Simulation summary

We ran rev-vdW-DF2 on the reaction CCHCHCC* → CCHCHC* + C* on Ru(0001) and found that its r‡(C–C), breaking bond is 2.01 Å, its absolute value of the transition-state imaginary frequency, frozen slab is 273 cm⁻¹, its net atomic Bader charges summed over the adsorbate in the transition state is -1.37 e and its ZPE difference between transition state and initial state is -0.07 eV.